Computed values

monoclinic ZrO2, oxygen-site nitrogen next to a vacancy on the oxygen sublattice (NO–VO), charge 0, spin 1/2, on the O site with 4 Zr at a mean 2.21 Å and the O site with 3 Zr at a mean 2.09 Å, about C1 symmetry, nucleus: Zr with 6 O at 2.04 to 2.27 Å, with the most spin / PBEsol on HSE06 geometries (remark: not checked against measurements) / quadrupole interaction constant eQV_zz/h for zirconium-91: -52.6 MHz